Simulation summary

Within r²SCAN+U, MnHfO3 [Ibca, #73] is found to have a calculated density of 7.53 g/cm^3 and an E_compound − E_competing phases of 32 meV/atom.
Within the study of a defect (r²SCAN+rVV10, against HSE06's band edges), interstitial H in TlYTeSe [P21/m] is found to have a mid-gap defect formation energy in the most favourable chemical-potential limit of 1.40 eV.